We ran r2SCAN + spin-orbit coupling on Ca3FeN3 (space group P63/m) and found that its MAE density is 0.21 MJ/m³ and its magnetic anisotropy energy (MAE) is 0.14 meV per magnetic atom. We ran r2SCAN + spin-orbit coupling on CaCo4P2 (space group P42/mnm) and found that its MAE density is 1.81 MJ/m³ and its magnetic anisotropy energy (MAE) is 0.25 meV per magnetic atom. We ran r2SCAN + spin-orbit coupling on YFe2Si2B (space group P4/mmm) and found that its MAE density is -0.15 MJ/m³ and its magnetic anisotropy energy (MAE) is -0.038 meV per magnetic atom. When SrFe12O19 (P63/mmc) is measured, the magnetic anisotropy constant is 0.35 MJ/m³ (298 K). When M-type hexaferrite SrFe12O19 is calculated with r2SCAN + spin-orbit coupling, the MAE density is 0.28 MJ/m³, the magnetic anisotropy energy (MAE) is 0.051 meV per magnetic atom, the μ₀H_a is 1.1 T, the dimensionless magnetic hardness (κ) is 0.89 and the theoretical maximum energy product is 90 kJ/m³. We ran r2SCAN + spin-orbit coupling on Rh2CrIn (space group Fm-3m) and found that its MAE density is 0.45 MJ/m³ and its magnetic anisotropy energy (MAE) is 0.17 meV per magnetic atom. We ran r2SCAN + spin-orbit coupling on MnNi4Ir (space group Cmmm) and found that its MAE density is 0.84 MJ/m³, its magnetic anisotropy energy (MAE) is 0.074 meV per magnetic atom, its μ₀H_a is 1.9 T, its dimensionless magnetic hardness (κ) is 0.93 and its theoretical maximum energy product is 243 kJ/m³. We ran r2SCAN + spin-orbit coupling on Rb2KVI6 (space group R-3) and found that its MAE density is -0.18 MJ/m³ and its magnetic anisotropy energy (MAE) is -0.47 meV per magnetic atom. We ran r2SCAN + spin-orbit coupling on Ba2MnO3 (space group C2/c) and found that its MAE density is 0.0058 MJ/m³ and its magnetic anisotropy energy (MAE) is 0.0039 meV per magnetic atom. When Zr4FePd (space group P4/mcc) is calculated with r2SCAN + spin-orbit coupling, the MAE density is 0.18 MJ/m³ and the magnetic anisotropy energy (MAE) is 0.14 meV per magnetic atom. We ran r2SCAN + spin-orbit coupling on HfMnNi6 (space group P63/mmc) and found that its MAE density is 0.17 MJ/m³, its magnetic anisotropy energy (MAE) is 0.10 meV per magnetic atom and its μ₀H_a is 0.65 T. We ran r2SCAN + spin-orbit coupling on KVCl2F2 (space group Cmmm) and found that its MAE density is 0.054 MJ/m³ and its magnetic anisotropy energy (MAE) is 0.041 meV per magnetic atom. We ran r2SCAN + spin-orbit coupling on Ti2CoPt2CuAl2 (space group P-4m2) and found that its MAE density is 0.19 MJ/m³ and its magnetic anisotropy energy (MAE) is 0.13 meV per magnetic atom. When Cu2MgCr4S8 (space group R-3m) is calculated with r2SCAN + spin-orbit coupling, the MAE density is -0.052 MJ/m³ and the magnetic anisotropy energy (MAE) is -0.020 meV per magnetic atom. When Mn2FeSi (space group I4/mmm) is calculated with r2SCAN + spin-orbit coupling, the MAE density is -0.69 MJ/m³ and the magnetic anisotropy energy (MAE) is -0.070 meV per magnetic atom. When CrPt9Sn2 (space group P4/mmm) is calculated with r2SCAN + spin-orbit coupling, the MAE density is 3.65 MJ/m³, the magnetic anisotropy energy (MAE) is 4.3 meV per magnetic atom, the μ₀H_a is 45 T, the dimensionless magnetic hardness (κ) is 10.59 and the theoretical maximum energy product is 8 kJ/m³. We ran r2SCAN + spin-orbit coupling on FePd2 (space group I4/mmm) and found that its MAE density is -0.58 MJ/m³ and its magnetic anisotropy energy (MAE) is -0.15 meV per magnetic atom. When TiCu4In (space group F-43m) is calculated with r2SCAN + spin-orbit coupling, the MAE density is 0.014 MJ/m³ and the magnetic anisotropy energy (MAE) is 0.0073 meV per magnetic atom. We ran r2SCAN + spin-orbit coupling on NiPt5 (space group P-62m) and found that its MAE density is -6.95 MJ/m³ and its magnetic anisotropy energy (MAE) is -3.9 meV per magnetic atom. When WCo3 (space group I4/mmm) is calculated with r2SCAN + spin-orbit coupling, the MAE density is 3.49 MJ/m³, the magnetic anisotropy energy (MAE) is 0.33 meV per magnetic atom, the μ₀H_a is 16 T, the dimensionless magnetic hardness (κ) is 3.75 and the theoretical maximum energy product is 62 kJ/m³. We ran r2SCAN + spin-orbit coupling on CrRu6Ga5 (space group Immm) and found that its MAE density is 0.10 MJ/m³ and its magnetic anisotropy energy (MAE) is 0.11 meV per magnetic atom. When La2FeCo3Si4 (space group P-4m2) is calculated with r2SCAN + spin-orbit coupling, the MAE density is 0.12 MJ/m³ and the magnetic anisotropy energy (MAE) is 0.031 meV per magnetic atom. We ran r2SCAN + spin-orbit coupling on Nb2CoPt (space group P4/mmm) and found that its MAE density is -1.46 MJ/m³ and its magnetic anisotropy energy (MAE) is -0.56 meV per magnetic atom. We ran r2SCAN + spin-orbit coupling on YCo3Ga2 (space group P6/mmm) and found that its MAE density is -0.23 MJ/m³ and its magnetic anisotropy energy (MAE) is -0.043 meV per magnetic atom. When FeCoPdPt (space group I-4m2) is calculated with r2SCAN + spin-orbit coupling, the MAE density is 8.18 MJ/m³, the magnetic anisotropy energy (MAE) is 1.4 meV per magnetic atom, the μ₀H_a is 16 T, the dimensionless magnetic hardness (κ) is 2.48 and the theoretical maximum energy product is 333 kJ/m³. When Zr2Co2Ga (space group C2/c) is calculated with r2SCAN + spin-orbit coupling, the MAE density is 0.051 MJ/m³ and the magnetic anisotropy energy (MAE) is 0.013 meV per magnetic atom. When VF3 (space group C2/c) is calculated with r2SCAN + spin-orbit coupling, the MAE density is 0.16 MJ/m³, the magnetic anisotropy energy (MAE) is 0.051 meV per magnetic atom, the μ₀H_a is 0.88 T, the dimensionless magnetic hardness (κ) is 0.97 and the theoretical maximum energy product is 43 kJ/m³. We ran r2SCAN + spin-orbit coupling on MnCo5 (space group P4/mmm) and found that its MAE density is -1.04 MJ/m³ and its magnetic anisotropy energy (MAE) is -0.074 meV per magnetic atom. We ran r2SCAN + spin-orbit coupling on Hf2ZrMn9 (space group R-3m) and found that its MAE density is 0.11 MJ/m³ and its magnetic anisotropy energy (MAE) is 0.014 meV per magnetic atom. We ran r2SCAN + spin-orbit coupling on full-Heusler Fe2MnSi and found that its MAE density is 0.85 MJ/m³ and its magnetic anisotropy energy (MAE) is 0.077 meV per magnetic atom. We ran r2SCAN + spin-orbit coupling on Ta2Co3Ni2 (space group C2/m) and found that its MAE density is 0.38 MJ/m³, its magnetic anisotropy energy (MAE) is 0.068 meV per magnetic atom, its μ₀H_a is 2.4 T, its dimensionless magnetic hardness (κ) is 1.71 and its theoretical maximum energy product is 32 kJ/m³. We ran r2SCAN + spin-orbit coupling on Ti5VSb2 (space group P-4m2) and found that its MAE density is -0.14 MJ/m³ and its magnetic anisotropy energy (MAE) is -0.12 meV per magnetic atom. When Ti2MnPt9 (space group P4/mmm) is calculated with r2SCAN + spin-orbit coupling, the MAE density is 0.48 MJ/m³ and the magnetic anisotropy energy (MAE) is 0.54 meV per magnetic atom.